{"formula": "a-SiO2 (4.1 OH/nm²)", "case": "reaction O-[C2H6ClSi]* + HfCl4 → O-HfCl3* + [C2H6ClSi]Cl at a full inhibitor layer of dichlorodimethylsilane (bound by SiMe2Cl2 + H* → SiC2H6Cl* + HCl; 2.8 per nm²), less one molecule per cell,, cell footprint 1.45 nm², gas pressure set to 10 Pa", "xc": "transition-state theory on rev-vdW-DF2//r2SCAN+rVV10", "remark": "not checked against measurements; one patch of a glass that a learned potential made; the slab has a lower form; with estimated vibrations", "decadic logarithm of the rate coefficient in s⁻¹ for reaction out of the adsorbed state at 250 °C": -6.8}
{"formula": "clean Ru(0001)", "case": "reaction HfCp2Cl2 → Hf(C5H5)2Cl* + Cl* (HfCp2Cl2 = dichlorobis(cyclopentadienyl)hafnium) at a full inhibitor layer of (dimethylamino)trimethylsilane (bound by SiMe3(NMe2) → SiC5H14N* + ½ H2; 1.9 per nm²), cell footprint 1.57 nm², gas pressure set to 10 Pa", "xc": "transition-state theory on rev-vdW-DF2//r2SCAN+rVV10", "remark": "not checked against measurements; an unconfirmed saddle; the inhibitors move aside, over an unknown barrier; with estimated vibrations", "decadic logarithm of the rate coefficient in s⁻¹ for reaction out of the adsorbed state at 250 °C": 5.4}
{"formula": "amorphous Ta2O5 (4.7 OH per nm²) with Ru(tmm)(CO)3 chemisorbed as O-Ru(CO)3(tmm·H)* via H transfer from O-H* to the tmm ligand", "case": "reaction Ru(CO)3(tmm·H)* + H2 → Ru(CO)2(tmm·H)(H2)* + CO, cell footprint 1.27 nm², gas pressure set to 10 Pa", "xc": "transition-state theory on rev-vdW-DF2//r2SCAN+rVV10", "remark": "not checked against measurements; a lower path may exist; one patch of a glass that a learned potential made; the slab has a lower form; with estimated vibrations", "decadic logarithm of the rate coefficient in s⁻¹ for reaction out of the adsorbed state at 250 °C": -1.7}
{"formula": "amorphous HfO2 with 6.7 OH per nm²", "case": "reaction O-[C5H13O2Si]* + Hf(OtBu)4 → O-Hf(OtBu)3* + [C5H13O2Si]OtBu* (Hf(OtBu)4 = tetrakis(tert-butoxo)hafnium) at a full inhibitor layer of trimethoxy(propyl)silane (bound by Si(nPr)(OMe)3 + H* → SiC5H13O2* + CH4O; 2.5 per nm²), less one molecule per cell,, 1.19 nm² cell, gas at 10 Pa", "xc": "transition-state theory on rev-vdW-DF2//r2SCAN+rVV10", "remark": "not checked against measurements; an unconfirmed saddle; crowded by its periodic images; one patch of a glass that a learned potential made; with estimated vibrations", "decadic logarithm of the rate coefficient in s⁻¹ for reaction out of the adsorbed state at 250 °C": -11.8}
{"formula": "hydroxylated monoclinic ZrO2(-111) facet bearing 4.5 bridging OH groups per square nanometer", "case": "reaction O-[C6H11]* + Ru(EtCp)2 → O-Ru(EtCp)* + [C6H11]EtCp (Ru(EtCp)2 = bis(ethylcyclopentadienyl)ruthenium) at a full inhibitor layer of 3-hexyne (bound by hexyne + H* → C6H11*; 3.0 per nm²), less one molecule per cell,, cell footprint 1.33 nm², gas pressure set to 10 Pa", "xc": "transition-state theory on optB88-vdW//r2SCAN+rVV10", "remark": "not checked against measurements; from a constrained structure, not a true saddle; the reference layer relaxed to a lower form; with estimated vibrations", "decadic logarithm of the rate coefficient in s⁻¹ for reaction out of the adsorbed state at 250 °C": -17.2}
{"formula": "amorphous Si3N4 with 4.3 NH2 and 4.3 NH per nm²", "case": "reaction [C11H19O2]* + HfCp(NMe2)3 → NMe2* + [C11H19O2]Hf(C5H5)(NMe2)2 (HfCp(NMe2)3 = (cyclopentadienyl)tris(dimethylamido)hafnium) at a full inhibitor layer of 2,2,6,6-tetramethyl-3,5-heptanedione (enol) (bound by Hthd + NH2* → C11H19O2* + NH3; 1.7 per nm²), 1.16 nm² cell, gas at 10 Pa", "xc": "transition-state theory on HSE06-D3(BJ)//r2SCAN+rVV10", "remark": "not checked against measurements; from a constrained structure, not a true saddle; its edge-sharing tetrahedra may be unusually reactive; one patch of a glass that a learned potential made; the slab has a lower form; with estimated vibrations", "decadic logarithm of the rate coefficient in s⁻¹ for reaction out of the adsorbed state at 250 °C": -64.5}
{"formula": "a-Al2O3 (7.2 OH/nm²)", "case": "reaction O-[C2H5]* + MoO2Cl2 → O-MoOCl2(O[C2H5])* at a full inhibitor layer of iodoethane (bound by EtI + H* → C2H5* + HI; 4.5 per nm²), less one molecule per cell,, cell footprint 1.11 nm², gas pressure set to 10 Pa", "xc": "transition-state theory on ωB97M-V//r2SCAN+rVV10", "remark": "not checked against measurements; one patch of a glass that a learned potential made; the slab has a lower form; with estimated vibrations", "decadic logarithm of the rate coefficient in s⁻¹ for reaction out of the adsorbed state at 400 °C": -8.4}
{"formula": "clean W(110)", "case": "reaction HfCl4 → HfCl3* + Cl* at a full inhibitor layer of butyltrihydroxysilane (bound by Si(nBu)(OH)3 → SiC4H11O3* + ½ H2; 5.4 per nm²), cell footprint 1.48 nm², gas pressure set to 10 Pa", "xc": "transition-state theory on rev-vdW-DF2//r2SCAN+rVV10", "remark": "not checked against measurements; from a constrained structure, not a true saddle; the inhibitors move aside, over an unknown barrier; the top may be a constrained point on the way into the layer; with estimated vibrations", "decadic logarithm of the rate coefficient in s⁻¹ for reaction out of the adsorbed state at 250 °C": -22.8}
{"formula": "model native oxide of Mo: a-MoO3, 4.1 OH nm⁻²", "case": "reaction MoCl5 → MoCl4* + Cl* at a full inhibitor layer of aniline (bound by aniline + OH* → C6H6N* + H2O; 2.7 per nm²), less one molecule per cell,, cell footprint 1.46 nm², gas pressure set to 10 Pa", "xc": "transition-state theory on optB88-vdW//r2SCAN+rVV10", "remark": "not checked against measurements; a structure isn't fully relaxed; from a constrained structure, not a true saddle; one patch of a glass that a learned potential made; with estimated vibrations", "decadic logarithm of the rate coefficient in s⁻¹ for reaction out of the adsorbed state at 400 °C": 4.6}
{"formula": "bare TiN(100) surface", "case": "reaction RuO4 → RuO4* (between the inhibitors) at a full inhibitor layer of benzotriazole (bound by benzotriazole → C6H4N3* + ½ H2; 5.0 per nm²), cell footprint 1.78 nm², gas pressure set to 10 Pa", "xc": "transition-state theory on optB88-vdW//r2SCAN+rVV10", "remark": "not checked against measurements; from a constrained structure, not a true saddle; the adsorbed precursor is ionized, so this holds only at about one per cell; the top may be a constrained point on the way into the layer; with estimated vibrations", "decadic logarithm of the rate coefficient in s⁻¹ for reaction out of the adsorbed state at 250 °C": -19.1}
{"formula": "clean Mo(110)", "case": "reaction MoO2Cl2 → MoO2Cl* + Cl* at a full inhibitor layer of aniline (bound by aniline → C6H6N* + ½ H2; 2.6 per nm²), cell footprint 1.54 nm², gas pressure set to 10 Pa", "xc": "transition-state theory on rev-vdW-DF2//r2SCAN+rVV10", "remark": "not checked against measurements; from a constrained structure, not a true saddle; the adsorbed precursor is ionized, so this holds only at about one per cell; the top may be a constrained point on the way into the layer; with estimated vibrations", "decadic logarithm of the rate coefficient in s⁻¹ for reaction out of the adsorbed state at 400 °C": 4.4}
{"formula": "Si(100)-(2×1), with one H on each dimer atom", "case": "reaction BuPO3H2 → O2P(OH)Bu* + H* (by O-H scission, opening one of the surface's Si-Si bonds; BuPO3H2 = butylphosphonic acid), 1.18 nm² cell, gas at 10 Pa", "xc": "transition-state theory on HSE06-D3(BJ)//r2SCAN+rVV10", "remark": "r2SCAN+rVV10 missed its lab check on sticking probabilities; a lower path may exist; with estimated vibrations", "decadic logarithm of the rate coefficient in s⁻¹ for reaction out of the adsorbed state at 250 °C": 2.0}